Relaxed structures from a DFT study of Si on C's site near the interface of nitrided SiO2 on the polar faces of 4H-SiC

They can include metastable forms and reference structures, such as a clean host or a free molecule. Learned potentials proposed many of the starting structures, and made any amorphous part.

A periodic cell (C82H3N13O62Si123, charge +4), relaxed in r2SCAN:
283
Lattice="11.0972 0 0 -0.4268 11.089 0 -0.4669 -0.38 26.8402" pbc="T T T"
C 7.993 0.715 0.545
C 2.026 2.08 0.718
C 3.284 7.308 0.726
C 0.203 7.98 0.732
C 10.13 2.955 0.799
C 6.351 6.53 0.769
N 5.012 1.395 0.922
C 1.219 5.08 0.865
N 8.385 8.806 0.894
N 5.414 9.584 0.867
N 10.549 10.99 0.904
N 7.103 3.625 0.976
N 4.201 4.303 0.978
N 9.262 5.847 1.017
N 2.456 10.268 0.951
Si 7.112 10.026 1.238
Si 1.582 0.343 1.347
Si 9.734 1.153 1.296
Si 6.689 1.919 1.336
Si 3.763 2.606 1.344
Si 5.037 7.87 1.267
Si 1.997 8.573 1.343
Si 10.05 9.315 1.306
Si 4.148 10.776 1.344
Si 0.766 3.351 1.414
Si 8.784 4.153 1.42
Si 5.851 4.793 1.43
Si 2.951 5.53 1.422
Si 8.06 7.097 1.397
Si -0.148 6.27 1.474
C 1.589 0.395 3.248
C 9.694 1.15 3.212
C 6.722 1.872 3.238
C 5.008 7.787 3.195
C 2.002 8.517 3.243
C 10.133 9.26 3.224
C 7.141 10.044 3.183
C 4.156 10.749 3.244
C 3.725 2.606 3.254
C 0.755 3.35 3.292
C 8.844 4.104 3.298
C 5.869 4.841 3.305
C 2.893 5.576 3.297
C -0.107 6.3 3.329
C 7.995 7.073 3.281
Si 6.714 8.314 3.835
Si 3.727 9.022 3.838
Si 8.847 10.506 3.829
Si 6.291 0.156 3.853
Si 3.3 0.883 3.865
Si 0.311 1.619 3.862
Si 8.42 2.369 3.867
Si 5.439 3.102 3.877
Si 2.466 3.841 3.891
Si 10.56 4.574 3.907
Si 7.572 5.344 3.901
Si 4.597 6.076 3.883
Si 1.605 6.8 3.89
Si 9.704 7.554 3.89
Si 0.732 9.759 3.857
C 6.298 0.153 5.774
C 3.31 0.883 5.776
C 0.318 1.618 5.772
C 8.433 2.365 5.777
C 5.451 3.105 5.781
C 2.465 3.842 5.79
C 10.569 4.579 5.803
C 7.582 5.337 5.796
C 4.6 6.073 5.786
C 1.608 6.801 5.793
C 9.71 7.548 5.792
C 6.719 8.296 5.758
C 3.736 9.017 5.761
C 0.745 9.753 5.768
C 8.854 10.496 5.752
Si 1.603 0.386 6.36
Si 9.708 1.126 6.363
Si 6.729 1.876 6.379
Si 3.746 2.608 6.371
Si 0.755 3.343 6.373
Si 8.854 4.095 6.378
Si 5.879 4.835 6.382
Si 2.895 5.57 6.376
Si -0.106 6.313 6.379
Si 7.999 7.062 6.383
Si 5.022 7.795 6.37
Si 2.03 8.527 6.365
Si 10.135 9.271 6.37
Si 7.15 10.01 6.369
Si 4.166 10.742 6.366
C 1.613 0.38 8.277
C 9.714 1.12 8.273
C 6.737 1.882 8.294
C 3.756 2.608 8.273
C 0.76 3.338 8.281
C 8.859 4.098 8.276
C 5.886 4.833 8.293
C 2.901 5.564 8.284
C -0.102 6.315 8.287
C 8.007 7.057 8.301
C 5.029 7.788 8.284
C 2.036 8.524 8.287
C 10.143 9.269 8.29
C 7.156 10.003 8.288
C 4.174 10.74 8.294
Si 10.124 2.854 8.844
Si -0.095 -0.1 8.878
Si 8.004 0.638 8.885
Si 5.033 1.384 8.888
Si 2.059 2.1 8.854
Si 7.167 3.61 8.91
Si 4.19 4.328 8.883
Si 1.183 5.08 8.854
Si 9.287 5.816 8.893
Si 6.303 6.555 8.905
Si 3.326 7.293 8.862
Si 0.324 8.038 8.88
Si 8.438 8.779 8.904
Si 5.454 9.503 8.895
Si 2.468 10.243 8.873
C 10.12 2.844 10.731
C -0.084 -0.097 10.817
C 7.995 0.635 10.806
C 5.041 1.387 10.8
C 2.075 2.08 10.764
C 7.186 3.623 10.85
C 4.206 4.322 10.796
C 1.186 5.074 10.755
C 9.297 5.816 10.813
C 6.307 6.558 10.839
C 3.333 7.279 10.79
C 0.324 8.04 10.837
C 8.449 8.784 10.828
C 5.449 9.492 10.824
C 2.482 10.227 10.848
Si 0.748 3.314 11.198
Si 9.699 1.134 11.336
Si 2.91 5.537 11.322
Si 2.049 8.486 11.329
Si 1.632 0.372 11.368
Si 6.74 1.899 11.42
Si 3.768 2.61 11.406
Si 8.916 4.093 11.44
Si -0.101 6.294 11.393
Si 8.023 7.054 11.422
Si 5.026 7.768 11.429
Si 10.143 9.285 11.439
Si 7.15 10 11.42
Si 4.205 10.76 11.39
Si 5.896 4.839 11.456
C 0.758 3.25 13.03
C 2.89 5.556 13.187
C 9.697 1.121 13.28
C 6.75 1.927 13.306
C 3.76 2.642 13.332
C -0.049 6.354 13.31
C 8.031 7.059 13.31
C 7.115 10.005 13.324
C 4.188 10.793 13.278
C 9.008 4.104 13.413
C 5.921 4.862 13.447
C 4.978 7.74 13.43
C 10.118 9.301 13.392
C 1.654 0.359 13.481
Si 0.311 1.601 13.514
Si 1.692 6.893 13.703
Si 2.365 3.818 13.758
Si 6.319 0.212 13.935
Si 8.467 2.4 13.943
Si -0.221 4.558 13.925
Si 3.891 9.124 13.916
Si 8.775 10.528 13.95
Si 3.391 0.941 13.992
Si 5.482 3.14 14.012
Si 7.7 5.344 13.96
Si 4.517 5.974 13.957
Si 9.711 7.556 13.968
Si 6.753 8.272 13.985
Si 0.539 9.89 14.2
C 1.37 4.232 15.262
N 2.034 7.084 15.364
O 3.418 9.297 15.435
H 6.736 8.268 15.466
O 3.661 1.012 15.604
O 8.47 2.167 15.565
O 7.931 5.413 15.575
O 8.574 10.721 15.576
N 6.329 0.42 15.671
N 9.602 7.62 15.687
N 5.415 3.103 15.774
O 4.035 5.452 15.774
N 0.728 9.411 15.826
H 1.099 3.403 15.926
Si 7.955 0.748 16.221
Si 2.224 5.571 16.16
Si 2.21 8.55 16.235
Si 5.085 1.453 16.316
Si 8.954 6.237 16.522
Si 4.96 4.401 16.817
Si -0.543 8.57 16.759
O 10.214 5.281 16.982
O 5.998 5.318 17.618
O 0.268 7.465 17.62
Si 0.518 5.851 17.655
O 8.124 6.848 17.729
O 2.701 8.313 17.725
O 7.908 0.859 17.782
O 4.898 1.49 17.912
O 3.852 3.848 17.87
O 9.885 9.458 17.895
Si 6.783 6.442 18.54
O 5.858 7.753 18.672
O 2.434 1.859 18.844
Si 3.916 2.473 18.798
O 0.126 0.581 18.86
O 0.869 5.351 19.118
O 1.899 10.3 19.106
Si 7.579 0.345 19.293
Si 2.416 8.782 19.287
Si 9.955 10.332 19.273
O 5.889 10.409 19.297
Si 1.625 0.631 19.496
O 8.449 10.585 19.689
Si 5.45 8.904 19.76
O 7.33 5.859 19.923
O 1.381 7.774 20.02
O 3.854 8.813 19.989
O 7.468 1.704 20.135
O 4.5 2.714 20.25
Si 0.514 6.409 20.321
O 9.974 6.421 20.26
O -0.427 9.738 20.622
O 8.852 3.946 20.807
Si 8.675 5.57 20.809
O 1.485 0.73 21.105
O 6.18 8.521 21.129
Si 7.878 2.744 21.329
O 1.061 5.742 21.638
Si 5.058 2.643 21.782
O 6.478 3.426 21.806
Si 0.189 10.646 21.86
O 7.57 10.489 22.136
O 5.415 1.125 22.21
O 8.457 6.084 22.296
O 8.597 1.908 22.514
Si 6.587 9.263 22.503
O 10.501 0.152 22.711
O 3.923 3.212 22.763
O 1.199 9.88 22.86
Si 8.941 0.392 22.993
Si 1.237 5.845 23.223
O 5.286 9.84 23.255
O 7.331 8.209 23.425
O 2.338 6.972 23.542
Si 5.242 0.258 23.571
Si 7.65 6.646 23.553
O 1.767 4.421 23.725
O 6.304 5.761 23.681
O 3.671 0.244 23.855
O -0.174 6.23 23.859
Si 3.153 3.697 24.099
Si 2.001 10.376 24.195
O 8.606 0.038 24.55
O 6.107 0.871 24.816
O 4.163 4.708 24.848
O 4.582 7.364 24.835
Si 5.256 5.887 24.887
O 8.533 6.577 24.885
Si 2.988 7.585 24.874
O 2.578 9.119 25.002
O 1.458 0.15 25.143
O 2.666 2.516 25.087
O -0.057 2.212 25.206
Si 10.021 6.095 25.186
O 8.252 2.38 25.356
Si 7.588 0.878 25.511
O 9.917 4.5 25.49
Si 1.407 1.677 25.683
Si 9.715 2.933 25.818
O 6.143 5.838 26.231
O 2.466 6.742 26.165
O -0.349 7.185 26.18
H 0.79 4.712 26.613

A periodic cell (C82H3N13O62Si123, charge +2), relaxed in r2SCAN:
283
Lattice="11.0972 0 0 -0.4268 11.089 0 -0.4669 -0.38 26.8402" pbc="T T T"
C 7.986 0.702 0.542
C 2.025 2.06 0.714
C 3.284 7.289 0.698
C 0.205 7.953 0.693
C 10.129 2.94 0.794
C 6.343 6.516 0.754
N 5.008 1.38 0.918
C 1.217 5.059 0.859
N 8.377 8.788 0.883
N 5.407 9.568 0.86
N 2.451 10.252 0.939
N 10.545 10.973 0.896
N 7.098 3.609 0.969
N 4.196 4.285 0.97
N 9.254 5.825 1.003
Si 7.106 10.009 1.241
Si 9.731 1.137 1.3
Si 6.683 1.904 1.343
Si 5.03 7.854 1.268
Si 1.994 8.554 1.327
Si 10.047 9.293 1.291
Si 4.141 10.761 1.349
Si 1.578 0.326 1.353
Si 3.759 2.589 1.351
Si 0.764 3.333 1.417
Si 8.779 4.136 1.423
Si 5.845 4.777 1.428
Si 2.946 5.514 1.418
Si 8.053 7.077 1.394
Si -0.154 6.25 1.461
C 1.582 0.381 3.247
C 9.688 1.137 3.209
C 6.713 1.859 3.239
C 5 7.774 3.189
C 1.996 8.499 3.226
C 10.129 9.242 3.207
C 7.134 10.032 3.175
C 4.146 10.736 3.242
C 3.718 2.592 3.254
C 0.75 3.334 3.288
C 8.836 4.088 3.295
C 5.861 4.827 3.299
C 2.888 5.562 3.29
C -0.114 6.285 3.314
C 7.987 7.056 3.272
Si 6.708 8.3 3.837
Si 3.717 9.009 3.843
Si 8.842 10.492 3.829
Si 6.281 0.142 3.862
Si 3.292 0.872 3.879
Si 0.305 1.606 3.874
Si 8.411 2.353 3.878
Si 5.429 3.09 3.888
Si 2.458 3.826 3.9
Si 10.553 4.558 3.911
Si 7.563 5.328 3.91
Si 4.59 6.063 3.888
Si 1.598 6.786 3.891
Si 9.697 7.538 3.889
Si 0.727 9.742 3.858
C 6.712 8.287 5.748
C 8.845 10.489 5.742
C 6.284 0.14 5.772
C 3.298 0.876 5.784
C 0.309 1.609 5.777
C 8.418 2.35 5.781
C 5.436 3.093 5.788
C 2.455 3.83 5.792
C 10.558 4.563 5.797
C 7.567 5.322 5.801
C 4.59 6.064 5.784
C 1.599 6.789 5.787
C 9.702 7.536 5.781
C 3.724 9.008 5.757
C 0.737 9.741 5.762
Si 1.59 0.373 6.383
Si 9.7 1.115 6.381
Si 6.711 1.861 6.399
Si 3.733 2.601 6.404
Si 0.747 3.333 6.399
Si 8.844 4.079 6.392
Si 5.858 4.823 6.404
Si 2.885 5.557 6.389
Si -0.115 6.297 6.383
Si 7.992 7.052 6.388
Si 5.015 7.789 6.375
Si 2.019 8.516 6.383
Si 10.124 9.264 6.375
Si 7.141 10.002 6.375
Si 4.15 10.733 6.388
C 1.597 0.369 8.282
C 9.706 1.115 8.279
C 6.709 1.865 8.304
C 3.737 2.605 8.306
C 0.756 3.336 8.299
C 8.844 4.081 8.279
C 5.855 4.82 8.312
C 2.891 5.554 8.279
C -0.117 6.296 8.27
C 7.999 7.049 8.291
C 5.026 7.788 8.27
C 2.022 8.51 8.289
C 10.126 9.27 8.271
C 7.146 10.002 8.281
C 4.15 10.734 8.302
Si -0.105 -0.107 8.913
Si 7.997 0.638 8.905
Si 5.001 1.373 8.935
Si 2.041 2.079 8.904
Si 10.124 2.846 8.877
Si 7.145 3.592 8.917
Si 4.149 4.327 8.947
Si 1.184 5.088 8.885
Si 9.277 5.802 8.895
Si 6.294 6.549 8.903
Si 3.327 7.275 8.871
Si 0.291 8.023 8.873
Si 8.428 8.776 8.906
Si 5.441 9.509 8.898
Si 2.442 10.233 8.919
C 3.361 7.262 10.75
C -0.099 -0.105 10.835
C 7.996 0.65 10.808
C 2.049 2.051 10.793
C 10.138 2.85 10.753
C 7.155 3.598 10.828
C 1.194 5.107 10.779
C 9.275 5.795 10.8
C 6.306 6.547 10.817
C 0.259 8.014 10.766
C 8.432 8.783 10.82
C 5.446 9.512 10.815
C 4.988 1.373 10.861
C 4.148 4.33 10.904
C 2.439 10.206 10.867
Si 0.785 3.341 11.249
Si 2.017 8.42 11.303
Si 9.714 1.142 11.402
Si 6.707 1.88 11.427
Si 8.888 4.07 11.42
Si 5.885 4.824 11.444
Si -0.129 6.28 11.419
Si 8.019 7.048 11.407
Si 5.04 7.785 11.386
Si 7.152 10.021 11.419
Si 4.154 10.72 11.431
Si 1.596 0.353 11.51
Si 3.686 2.601 11.515
Si 2.872 5.599 11.479
Si 10.137 9.276 11.451
C 0.802 3.308 13.008
C 9.694 1.149 13.285
C 6.688 1.915 13.309
C -0.063 6.352 13.348
C 8.037 7.052 13.289
C 7.154 10.05 13.32
C 8.931 4.073 13.352
C 5.917 4.844 13.391
C 2.911 6.065 13.409
Si 1.574 7.449 13.381
C 5.131 7.818 13.353
C 10.121 9.293 13.399
C 4.155 10.711 13.367
C 1.602 0.31 13.54
C 3.664 2.583 13.459
Si 6.311 0.196 13.947
Si 0.259 1.717 13.909
Si 8.423 2.371 13.924
Si -0.348 4.374 13.931
Si 7.69 5.335 13.917
Si 4.691 6.119 13.88
Si 6.84 8.325 13.949
Si 8.829 10.564 13.938
Si 5.407 3.129 14.008
Si 9.709 7.564 13.957
Si 3.982 9.037 13.998
Si 3.33 0.846 14.057
Si 0.693 9.637 14.203
Si 2.068 3.386 14.353
Si 2.587 5.436 15.125
C 0.462 2.913 15.337
H 6.767 8.297 15.431
O 3.377 8.675 15.429
O 7.922 5.423 15.54
O 8.4 2.186 15.56
O 4.299 5.582 15.61
O 8.592 10.739 15.578
N 6.331 0.4 15.691
O 3.67 0.902 15.678
N 9.543 7.686 15.682
N 5.385 3.097 15.772
N 0.744 9.291 15.938
Si 7.962 0.749 16.211
N 1.743 6.478 16.179
Si 5.087 1.438 16.325
H 0.305 2.794 16.407
Si 2.085 8.238 16.373
Si 8.964 6.259 16.453
Si 4.989 4.436 16.771
O 10.291 5.338 16.802
Si 10.456 8.665 16.783
Si 0.54 6.07 17.384
O 6.04 5.304 17.61
O 8.193 6.785 17.738
O 7.924 0.858 17.783
O 3.887 3.902 17.845
O 0.065 7.575 17.771
O 2.694 8.385 17.833
O 4.937 1.523 17.932
O 9.716 9.566 17.887
Si 6.842 6.4 18.526
O 5.94 7.727 18.684
O 0.258 0.568 18.789
Si 3.969 2.544 18.783
O 1.066 5.487 18.791
O 2.496 1.915 18.907
Si 9.983 10.411 19.25
Si 7.61 0.392 19.302
O 2.049 10.358 19.339
O 5.994 10.369 19.336
Si 2.48 8.805 19.385
Si 1.696 0.675 19.541
O 8.98 -0.268 19.799
Si 5.529 8.864 19.778
O 7.389 5.788 19.901
O 3.944 8.766 20.048
O 7.406 1.752 20.134
Si 0.632 6.341 20.149
O 1.438 7.773 20.085
O 4.571 2.8 20.236
O 10.086 6.259 20.168
O -0.394 9.768 20.582
Si 8.746 5.534 20.776
O 8.89 3.912 20.877
O 1.406 0.829 21.133
O 6.259 8.453 21.145
Si 7.887 2.723 21.358
O 1.143 5.624 21.486
Si 5.086 2.633 21.768
Si 0.195 10.661 21.839
O 6.508 3.405 21.89
O 5.41 1.095 22.165
O 8.497 6.169 22.22
O 7.579 10.441 22.167
O 8.618 1.85 22.508
Si 6.596 9.218 22.521
O 10.51 0.073 22.754
O 3.936 3.156 22.755
O 1.247 9.9 22.803
Si 8.955 0.343 23.009
Si 1.26 5.782 23.085
O 5.274 9.814 23.221
Si 5.256 0.24 23.537
Si 7.683 6.626 23.52
O 2.328 6.926 23.468
O 7.307 8.184 23.49
O 1.789 4.378 23.649
O 6.354 5.715 23.663
O -0.146 6.155 23.76
O 3.695 0.232 23.866
Si 3.163 3.664 24.076
Si 2.019 10.359 24.166
O 8.621 0.012 24.573
O 4.576 7.324 24.725
O 6.131 0.854 24.774
O 4.185 4.677 24.81
Si 5.275 5.863 24.845
O 8.59 6.528 24.831
Si 2.98 7.534 24.808
O 2.566 9.069 24.943
O 1.478 0.125 25.125
O 2.658 2.507 25.082
Si 10.082 6.056 25.121
O -0.059 2.167 25.202
O 8.259 2.366 25.346
Si 7.593 0.864 25.512
O 9.962 4.47 25.465
Si 1.412 1.647 25.68
Si 9.725 2.91 25.815
O 2.501 6.706 26.127
O -0.314 7.152 26.128
O 6.133 5.856 26.207
H 0.792 4.686 26.608

A periodic cell (C82H3N13O62Si123, charge +2), relaxed in r2SCAN:
283
Lattice="11.0972 0 0 -0.4268 11.089 0 -0.4669 -0.38 26.8402" pbc="T T T"
C 7.996 0.705 0.545
C 2.035 2.063 0.717
C 3.3 7.289 0.7
C 0.22 7.952 0.69
C 10.139 2.942 0.796
C 6.355 6.515 0.756
N 5.018 1.38 0.922
C 1.227 5.061 0.863
N 8.389 8.788 0.886
N 5.42 9.567 0.865
N 2.462 10.253 0.943
N 10.556 10.973 0.898
N 7.109 3.609 0.973
N 4.207 4.287 0.971
N 9.265 5.826 1.006
Si 7.118 10.009 1.247
Si 9.741 1.137 1.303
Si 6.693 1.905 1.348
Si 5.043 7.854 1.276
Si 2.007 8.553 1.329
Si 10.059 9.291 1.292
Si 1.588 0.326 1.357
Si 3.77 2.591 1.356
Si 0.774 3.336 1.423
Si 8.79 4.138 1.429
Si 5.856 4.778 1.433
Si 2.957 5.516 1.424
Si 8.064 7.078 1.399
Si 4.153 10.76 1.355
Si -0.144 6.252 1.465
C 9.698 1.134 3.213
C 6.725 1.858 3.242
C 5.011 7.773 3.196
C 2.008 8.498 3.229
C 10.141 9.24 3.21
C 7.147 10.029 3.183
C 4.159 10.735 3.246
C 1.592 0.38 3.25
C 3.727 2.593 3.256
C 0.758 3.337 3.293
C 8.847 4.09 3.3
C 5.871 4.828 3.302
C 2.897 5.564 3.294
C -0.104 6.289 3.319
C 7.997 7.057 3.278
Si 6.717 8.298 3.849
Si 8.856 10.487 3.839
Si 6.295 0.14 3.866
Si 3.303 0.871 3.88
Si 0.314 1.607 3.876
Si 8.423 2.354 3.882
Si 5.441 3.089 3.89
Si 2.467 3.829 3.904
Si 10.563 4.564 3.92
Si 7.572 5.329 3.914
Si 4.598 6.062 3.895
Si 1.606 6.787 3.9
Si 9.707 7.54 3.9
Si 3.727 9.006 3.851
Si 0.737 9.739 3.865
C 6.3 0.138 5.773
C 3.308 0.874 5.781
C 0.315 1.61 5.775
C 8.432 2.352 5.782
C 5.448 3.091 5.785
C 2.462 3.833 5.793
C 10.567 4.574 5.81
C 7.574 5.324 5.802
C 4.596 6.061 5.788
C 1.605 6.791 5.797
C 9.709 7.537 5.795
C 6.717 8.282 5.763
C 3.732 9.004 5.765
C 0.746 9.737 5.771
C 8.86 10.478 5.757
Si 1.596 0.374 6.377
Si 9.708 1.11 6.382
Si 6.727 1.86 6.398
Si 3.742 2.601 6.394
Si 0.751 3.336 6.398
Si 8.851 4.085 6.398
Si 5.867 4.821 6.405
Si 2.891 5.56 6.398
Si -0.106 6.31 6.41
Si 7.999 7.049 6.403
Si 5.017 7.783 6.393
Si 2.028 8.514 6.401
Si 10.142 9.254 6.406
Si 7.151 9.997 6.389
Si 4.165 10.731 6.385
C 1.597 0.369 8.267
C 9.709 1.103 8.275
C 6.73 1.864 8.298
C 3.745 2.606 8.286
C 0.751 3.337 8.296
C 8.847 4.091 8.282
C 5.862 4.816 8.305
C 2.891 5.558 8.287
C -0.106 6.32 8.309
C 8.006 7.043 8.305
C 5.021 7.774 8.292
C 2.037 8.516 8.311
C 10.152 9.251 8.325
C 7.155 9.991 8.295
C 4.17 10.733 8.29
Si -0.1 -0.108 8.919
Si 8.004 0.627 8.918
Si 5.02 1.377 8.907
Si 2.047 2.079 8.87
Si 10.107 2.837 8.86
Si 7.148 3.594 8.921
Si 4.156 4.329 8.934
Si 1.18 5.093 8.888
Si 9.29 5.808 8.925
Si 6.299 6.538 8.916
Si 3.317 7.275 8.915
Si 8.436 8.766 8.929
Si 5.447 9.493 8.912
Si 2.458 10.248 8.9
Si 0.346 8.029 8.972
C 10.093 2.829 10.723
C 8 0.628 10.831
C 5.016 1.394 10.81
C 2.049 2.063 10.755
C 7.149 3.599 10.829
C 1.173 5.098 10.767
C 9.298 5.806 10.841
C 6.312 6.522 10.816
C 3.335 7.251 10.815
C 8.442 8.766 10.837
C 5.438 9.479 10.823
C 2.47 10.274 10.805
C -0.099 -0.109 10.85
C 4.144 4.333 10.869
C 0.383 8.036 10.963
Si 0.735 3.326 11.152
Si 1.602 0.373 11.437
Si 9.713 1.136 11.43
Si 6.716 1.877 11.428
Si 3.71 2.602 11.443
Si 8.871 4.063 11.429
Si 8.006 7.036 11.43
Si 5.036 7.721 11.433
Si 7.138 9.992 11.439
Si 4.183 10.762 11.389
Si 5.869 4.814 11.469
Si 2.843 5.561 11.477
Si -0.099 6.275 11.496
Si 2.188 8.561 11.499
Si 10.141 9.264 11.479
C 0.722 3.289 12.888
C 9.711 1.145 13.348
C 6.668 1.871 13.31
C 7.958 7.037 13.309
C 7.097 9.996 13.339
C 4.154 10.728 13.287
C 3.655 2.602 13.387
C 8.866 4.025 13.364
C 5.866 4.814 13.403
C 2.763 5.587 13.446
C 4.979 7.692 13.352
C 10.059 9.267 13.401
C -0.211 6.197 13.459
C 1.596 0.277 13.571
Si 3.639 8.954 13.583
Si 6.247 0.149 13.929
Si 3.34 0.843 13.915
Si 0.321 1.799 13.908
Si 8.379 2.338 13.931
Si 2.174 3.75 13.91
Si 10.668 4.332 13.899
Si 7.623 5.312 13.928
Si 5.401 3.107 13.993
Si 9.612 7.543 13.967
Si 6.667 8.255 13.961
Si 0.683 9.462 14.032
Si 8.775 10.536 13.958
Si 4.522 5.97 14.052
Si 1.384 6.701 14.191
C 0.696 3.294 15.215
O 3.219 8.821 15.185
H 6.661 8.246 15.445
O 7.911 5.451 15.546
O 3.51 0.806 15.645
O 8.342 2.166 15.573
O 8.52 10.718 15.599
N 6.239 0.383 15.689
O 4.5 5.664 15.697
N 9.523 7.767 15.699
N 5.279 3.059 15.763
N 1.514 6.721 15.947
N 0.752 9.541 15.961
Si 1.553 0.28 16.21
Si 7.876 0.733 16.209
Si 5.013 1.428 16.317
H 0.659 3.276 16.305
Si 2.128 8.306 16.25
Si 8.909 6.322 16.465
Si 4.956 4.486 16.75
O 10.25 5.428 16.804
Si 10.397 8.752 16.802
Si 0.506 6.207 17.285
O 6.072 5.173 17.716
O 8.107 6.858 17.727
O 2.71 8.425 17.721
O 7.87 0.842 17.783
O 3.864 3.911 17.843
O -0.001 7.685 17.792
O 4.787 1.464 17.91
O 9.767 9.753 17.872
Si 6.797 6.367 18.546
O 1.116 5.615 18.664
O 5.841 7.664 18.73
Si 3.933 2.578 18.78
O 0.16 0.721 18.965
O 2.439 1.98 18.958
O 1.915 10.402 19.106
Si 7.562 0.378 19.298
Si 2.437 8.862 19.271
O 5.955 10.354 19.308
Si 9.949 10.482 19.318
Si 1.665 0.728 19.589
Si 5.469 8.863 19.768
O 8.483 10.774 19.819
O 7.42 5.827 19.92
O 1.422 7.841 20.009
O 3.868 8.886 19.986
O 7.387 1.742 20.127
O 10.118 6.233 20.125
Si 0.657 6.381 20.074
O 4.58 2.764 20.224
O -0.401 9.789 20.604
O 8.896 3.898 20.846
Si 8.777 5.525 20.761
O 1.53 0.743 21.198
O 6.16 8.479 21.16
Si 7.886 2.72 21.34
O 1.193 5.698 21.425
Si 5.097 2.612 21.758
O 6.509 3.402 21.874
Si 0.212 10.632 21.888
O 5.43 1.077 22.171
O 8.554 6.139 22.221
O 7.585 10.419 22.175
O 8.611 1.842 22.49
Si 6.581 9.211 22.529
O 10.515 0.101 22.75
O 3.946 3.127 22.741
O 1.219 9.843 22.869
Si 8.95 0.341 23.008
Si 1.291 5.807 23.038
O 5.295 9.817 23.284
O 7.316 8.151 23.448
Si 7.718 6.602 23.506
O 2.35 6.945 23.461
Si 5.262 0.246 23.557
O 1.819 4.39 23.57
O 6.397 5.682 23.668
O -0.113 6.152 23.737
O 3.691 0.226 23.852
Si 3.171 3.665 24.049
Si 2.033 10.342 24.198
O 8.614 0.019 24.57
O 4.606 7.308 24.698
O 6.127 0.882 24.79
O 4.201 4.669 24.783
Si 5.302 5.846 24.836
O 8.628 6.54 24.818
Si 3.014 7.527 24.808
O 2.612 9.065 24.971
O 1.497 0.123 25.147
O 2.644 2.525 25.064
Si 10.119 6.058 25.105
O -0.055 2.157 25.203
O 8.27 2.374 25.346
Si 7.596 0.876 25.518
O 9.987 4.472 25.455
Si 1.419 1.652 25.686
Si 9.737 2.915 25.817
O 2.539 6.694 26.124
O -0.283 7.15 26.121
O 6.142 5.847 26.209
H 0.803 4.688 26.613
